DFT results

crystal	symmetry	system	method	remark	result
tetragonal Ga2Nb2Ti(100) surface	No. 127	13.6 Å film	HSE06	doubtful: it includes the strain energy of another functional's geometry	surface energy γ 2.70 J/m2
tetragonal Cr8W(110) surface	No. 139	12.1 Å film	r2SCAN+rVV10	-	density of electronic states g(E) within roughly 0.2 eV on either side of the Fermi level 0.834 states/eV per atom
L12 Rh3Ta	No. 221	In_Ta, 1 in 8	r2SCAN	-	lattice constant a 3.871 Å; mean distance between the dopant and its 12 nearest neighbours 2.782 Å; change in average atomic volume 0.592 %
trigonal HfP4Zr3	No. 156	V_P^{×} (site 4 of 4), 32-atom cell, from the pure elements	PET-OMAD-S (machine-learned potential)	-	formation energy E_f 3.79 eV
orthorhombic NbO8Ru2W	No. 47	V_Ru^{×} (site 2 of 2), 36-atom cell	r2SCAN	-	density of electronic states g(E) within roughly 0.4 eV on either side of the Fermi level 0.562 states/eV per atom
tetragonal Ba3O4Pt	No. 139	V_Pt^{×}, 32-atom cell, from the pure elements	r2SCAN	-	formation energy E_f 2.19 eV
tetragonal GaPd2SnSr(100) surface	No. 129	9.2 Å film	r2SCAN	-	workfunction 3.72 eV
rhombohedral InSbSe2(11-20) surface	No. 166	6.2 Å film	PBEsol	-	surface energy γ 0.45 J/m2